First-principles data

Q: What does r2SCAN+rVV10 give for Se<sub>3</sub>V (P2<sub>1</sub>/m, no. 11)?
A: The average Bader volume per V atom is 10.0 Å³ and the average Bader volume per Se atom is 25.7 Å³.

Task: estimate the r2SCAN result for La<sub>3</sub>Pt<sub>2</sub>Sn<sub>3</sub> (Cmcm, no. 63).
Answer: average Bader volume per La atom 23.5 Å³, average Bader volume per Pt atom 28.3 Å³ and average Bader volume per Sn atom 27.7 Å³

Task: estimate the r2SCAN result for silver subfluoride (Ag2F) (P-3m1).
Answer: average Bader volume per Ag atom 16.6 Å³ and average Bader volume per F atom 11.3 Å³

Q: What does r2SCAN give for Ir<sub>2</sub>RhW (Ama2, no. 40)?
A: The average Bader volume per W atom is 12.3 Å³, the average Bader volume per Rh atom is 13.8 Å³ and the average Bader volume per Ir atom is 15.6 Å³.

Task: estimate the r2SCAN+rVV10 result for C35H24Cu2N2O14 (P-1).
Answer: average Bader volume per N atom 12.6 Å³, average Bader volume per H atom 6.8 Å³, average Bader volume per Cu atom 9.0 Å³, average Bader volume per C atom 10.1 Å³ and average Bader volume per O atom 17.2 Å³

Task: estimate the r2SCAN+rVV10 result for BiCaMg<sub>2</sub>P (P3m1, no. 156).
Answer: average Bader volume per Ca atom 14.9 Å³, average Bader volume per Mg atom 7.2 Å³, average Bader volume per Bi atom 53.2 Å³ and average Bader volume per P atom 44.3 Å³

Task: estimate the r2SCAN result for C<sub>2</sub>Nb<sub>4</sub>SiSn (P-6m2, no. 187).
Answer: average Bader volume per Nb atom 13.4 Å³, average Bader volume per Sn atom 24.0 Å³, average Bader volume per Si atom 18.6 Å³ and average Bader volume per C atom 11.6 Å³

Q: What does r2SCAN+U+rVV10 give for Au<sub>2</sub>Br<sub>6</sub>Mn (C2/c, no. 15)?
A: The average Bader volume per Mn atom is 12.7 Å³, the average Bader volume per Au atom is 22.9 Å³ and the average Bader volume per Br atom is 32.3 Å³.